Calculated properties

near-interface V_O, SiO2 on Si-strained Si0.75Ge0.25(110), 0.6 Å into the amorphous SiO2 from interface 2, at a site bonded to 2 Si by TASK (remark: one site in one model; one charge is only metastable; the same calculation in HSE06 missed its lab check) → (+1/0) charge transition level above the VBM of Si0.75Ge0.25 -3.05 eV